Compound; Symmetry; Functional; Colour CIELAB (L*); Colour CIELAB (a*); Colour CIELAB (b*); Colour CIELAB (C*)
cubic PtAgSb; No. 216; r2SCAN meta-GGA; 71; 26; 13; 29
orthorhombic LaRh2Ge; No. 63; r2SCAN meta-GGA; 77; -1; 1; 1
tetragonal SrY2Sn9; No. 123; r2SCAN meta-GGA; 90; 0.00; 3; 3
tetragonal La2Cu4AgSn3; No. 115; r2SCAN meta-GGA; 76; 1; 4; 4